Computed values

formula; space group; case; functional; remark; result
CrTiHfN3; P3m1; (11-20) surface, 4.6 Å film; r2SCAN; not the ground state; "density of states within about 0.2 eV of the Fermi level 0.368 states/eV per atom; spin polarisation near the Fermi level 29.79 %; largest spin moment on one atom 3.363 μB"
Zr4TaN4; I4/m, No. 87; (001) surface, 6.9 Å thick; r2SCAN; -; density of states within about 0.2 eV of the Fermi level 0.473 states/eV per atom
Rh4Cu; I4/m, No. 87; (110) surface, 8.4 Å thick; PBEsol; -; density of states within about 0.2 eV of the Fermi level 1.573 states/eV per atom
Nb4SiBi2; -; thin film exposing the (100) face, slab thickness of about 10 Å, indexed in the ordered cell, Nb atoms nearest the surface replaced with Ta; PBEsol; -; density of states within about 0.2 eV of the Fermi level 0.671 states/eV per atom
Pd2CuAl; I4/mmm, No. 139; (100) surface, 6.0 Å thick; vdW-DF2; doubtful; density of states within about 0.2 eV of the Fermi level 0.282 states/eV per atom
LaRhPdSi2; I-4m2, No. 119; (100) surface, 8.3 Å thick; HSE06; -; density of states within about 0.2 eV of the Fermi level 0.379 states/eV per atom
SrAu2Ge2; P4/nmm, No. 129; (110) surface, 8.9 Å thick; OFR2; -; density of states within about 0.2 eV of the Fermi level 0.464 states/eV per atom
IrSn4; P4/nbm; (100) surface, 12.7 Å film; PBEsol; doubtful; density of states within about 0.2 eV of the Fermi level 0.552 states/eV per atom
Nb2Co2In; P4/mbm, No. 127; -; MS-B86bl; -; density of states within about 0.2 eV of the Fermi level 0.726 states/eV per atom
MgYPt4Al2; R-3m; (11-20) surface, 10.7 Å film; PBEsol; -; density of states within about 0.2 eV of the Fermi level 0.442 states/eV per atom
Sc3SeS2; Immm; (001) surface, 5.6 Å film; LDA; -; density of states within about 0.2 eV of the Fermi level 0.874 states/eV per atom
Zr6Mn7; R-3m, No. 166; (10-11) surface, 8.4 Å thick; HSE06; doubtful: the cells may be in different spin or electronic states, so their differences needn't come from the stated change; density of states within about 0.2 eV of the Fermi level 0.694 states/eV per atom